First-principles data

DFT-r2SCAN gives inverse Heusler Mn2CoSi (remark: doubtful: it includes the strain energy of another functional's geometry) a formation energy per atom of -0.32 eV per atom.
DFT-r2SCAN predicts that Ba2TaNbO6 (Pmma, orthorhombic) ((2,2) superlattice) has a DOS within ~0.4 eV of E_F of 0.245 states/eV per atom.
DFT-r2SCAN gives Ta4VW (Pmmm, orthorhombic) ((2,2) superlattice) a DOS within ~0.4 eV of E_F of 1.182 states/eV per atom.
DFT-PBEsol predicts that SnPbSb2O4ICl (Cm) (2 + 2 superlattice) has a conduction-band effective mass of 0.34 mₑ.
TASK gives Fe6AlGa (Pmmn, orthorhombic) ((2,2) superlattice) a total magnetic moment per atom of 1.92 μB per atom.
DFT-PBEsol gives MoFePt2 (P4/mmm) a ν_H of 0.273, a polycrystalline longitudinal sound velocity of 5.302 km s⁻¹, a S-wave velocity of the polycrystalline material of 2.965 km s⁻¹ and a θ_D^el of 406.2 K.
RPA@r2SCAN gives CdAlPd2 (Fm-3m, cubic) a formation energy per atom of -0.66 eV per atom.
r2SCAN+rVV10 predicts that Pb2SeS (P4/mmm) (1 + 1 superlattice) has a B_0 of 57 GPa.